We ran DFT (LDA) on a (100)-oriented surface of tetragonal Ca1 Fe1 Ni1 Si2 [I-4m2] (film thickness 11.6 Å) and found that its magnetic moment is 0.08 μB/atom. When monoclinic Cu1 Fe2 Ni2 Ru1 [C2] is calculated with DFT (r2SCAN), the magnetic moment is 1.11 μB/atom. We ran DFT (PBEsol) on a slab cut parallel to the (010) plane of Co5 Fe1 (thickness t ≈ 10 Å) and found that its magnetic moment is 1.81 μB/atom. We ran DFT (r2SCAN) on a slab cut parallel to the (110) plane of Al1 Gd1 (thickness t ≈ 8 Å) and found that its magnetic moment is 3.95 μB/atom. We ran DFT (LDA) on a slab cut parallel to the (10-11) plane of Co2 Ni2 Pt1 (about 9 Å thick, orientation given in the ordered crystal's axes, with palladium in place of the outermost cobalt) and found that its magnetic moment is 0.86 μB/atom. We ran DFT (r2SCAN) on monoclinic Fe3 Mn1 Ni2 [C2/m] and found that its magnetic moment is 2.10 μB/atom. When TlCuBiCl6 [C2] is calculated with r2SCAN+rVV10, the magnetic moment is 0.11 μB/atom. We ran DFT (PBEsol) on a (110)-oriented surface of tetragonal Mn5 Nb4 Ta1 [P4/mmm] (film thickness 8.6 Å) and found that its magnetic moment is 0.28 μB/atom. When NaSmSe2 [R-3m] is calculated with DFT (PBEsol), the magnetic moment is 1.25 μB/atom. We ran hybrid DFT (HSE06) on a (100)-oriented surface of tetragonal Co4 Sb2 Sc1 [P42/mnm] (film thickness 10.9 Å) and found that its magnetic moment is 1.05 μB/atom. When the (110) surface of Fe3Pt2Ni5 [P4/mmm] (3.7 Å film) is calculated with DFT (r2SCAN), the magnetic moment is 1.47 μB/atom. When TiVRuSn [F-43m] is calculated with vdW-DF-cx, the magnetic moment is 0.72 μB/atom. When a slab cut parallel to the (100) plane of Co1 Sc1 Zr2 (about 9 Å thick, orientation given in the ordered crystal's axes, with iron in place of the outermost cobalt) is calculated with hybrid DFT (HSE06), the magnetic moment is 0.10 μB/atom. We ran r2SCAN+rVV10 on a (110)-oriented surface of orthorhombic Ni3 Rb2 S4 [Fmmm] (film thickness 7.5 Å) and found that its magnetic moment is 0.15 μB/atom. We ran DFT (r2SCAN) on a (0001)-oriented surface of rhombohedral Al4 Cu2 Fe1 [R-3m] (film thickness 19.7 Å) and found that its magnetic moment is 0.16 μB/atom. When the (001) surface of Cu4MnSe4 [I-42m] (16.7 Å film) is calculated with DFT (PBEsol), the magnetic moment is 0.33 μB/atom. When monoclinic Co3 Fe1 Pt1 [P21/m] is calculated with DFT (PBEsol), the magnetic moment is 1.57 μB/atom. When orthorhombic Co1 Cu2 Sc3 [Cmmm] is calculated with DFT (PBEsol), the magnetic moment is 0.02 μB/atom. We ran hybrid DFT (HSE06) on the (100) surface of Sc4FeCo3 [I4/mmm] (4.3 Å film) and found that its magnetic moment is 0.43 μB/atom. When a (100)-oriented surface of tetragonal Ce2 Fe2 O3 S2 [I4/mmm] (film thickness 5.8 Å) is calculated with DFT (PBEsol), the magnetic moment is 0.55 μB/atom. We ran DFT (LDA) on a (110)-oriented surface of tetragonal Co1 Pt5 [P4/mmm] (film thickness 7.7 Å) and found that its magnetic moment is 0.46 μB/atom. When trigonal Mn1 Se1 Te1 [P3m1] is calculated with rVV10, the magnetic moment is 1.01 μB/atom. We ran r2SCAN+rVV10 on a (0001)-oriented surface of rhombohedral Fe3 Ni1 [R-3m] (film thickness 5.7 Å) and found that its magnetic moment is 2.36 μB/atom. When a (0001)-oriented surface of trigonal Co1 Ru2 [P-3m1] (film thickness 6.3 Å) is calculated with DFT (PBEsol), the magnetic moment is 0.24 μB/atom.